low-density amorphous structure of InGaZnO4 at 4.75 grams per cubic centimetre, Zn atom (bonded to 4 O at 1.89 to 2.10 Å), undefected host, quenched structure no. 8 | r2SCAN (remark: such values missed their lab check; a learned potential made the glass) | quadrupole coupling C_Q of ⁶⁷Zn -21.2 MHz | field-gradient asymmetry η 0.71